[r²SCAN] LaCoIr in C2/m: fastest spin-wave speed = 75 km/s, minimum spin-wave velocity = 61 km/s
[r²SCAN] monoclinic La2Fe2B2C in C2/m (remark: The state that began with all its spins parallel has lost its moments, and lies 23 meV per spin above this order in r2SCAN, which is far less than parallel spins do in the model. So its spins don't follow the model, and none of these values can be relied on): fastest spin-wave speed = 63 km/s, minimum spin-wave velocity = 19 km/s